Formula & Space group & Case & Method & Result \\
\hline
monoclinic zirconium dioxide & P2_1/c & Cl–vacancy complex (Cl_O–V_O) & HSE06 & binding energy (positive if they attract) (Cl_O(+1) + v_O(+2) → Cl_O–v_O(+3)) 0.49 eV; binding energy (positive if they attract) (Cl_O(+1) + v_O(+1) → Cl_O–v_O(+2)) 0.28 eV; binding energy (positive if they attract) (Cl_O(+1) + v_O(0) → Cl_O–v_O(+1)) 0.21 eV; binding energy (positive if they attract) (Cl_O(0) + v_O(0) → Cl_O–v_O(0)) 0.36 eV; binding energy (positive if they attract) (Cl_O(0) + v_O(-1) → Cl_O–v_O(-1)) 0.33 eV; binding energy (positive if they attract) (Cl_O(-1) + v_O(-1) → Cl_O–v_O(-2)) 0.29 eV \\
magnesium beryllium selenide (MgBe2Se3) & Cc & Be_Mg + Mg_Be antisite pair, charge: 0 & r2SCAN & energy to exchange two nearby atoms 0.07 eV \\
dipotassium monofluorophosphate (K2PO3F) & Pnma & (100) surface plane, terminated by K over F, from the bulk band edges & r2SCAN & electron affinity -0.54 eV \\
intermetallic Hf2Pd2InBi(110) surface & I-42d & terminated by Hf2Pd2InBi over Hf2Pd2InBi & r2SCAN & outer atoms move out from slab middle (Pd) -0.11 Å; outer atoms move out from slab middle (Hf) -0.15 Å; outer atoms move out from slab middle (In) 0.09 Å; outer atoms move out from slab middle (Bi) 0.28 Å \\